First-principles data

AuAl in Pnma, (100) surface, 9.3 Å film
functional: r2SCAN+SOC
remark: doubtful
density of states N(E) averaged over approximately EF ± 0.2 eV: 0.278 states/eV per atom

intermetallic PdAu2 (11-20) surface in R-3m, No. 166, 8.5 Å slab
functional: r2SCAN
density of states N(E) averaged over approximately EF ± 0.2 eV: 0.485 states/eV per atom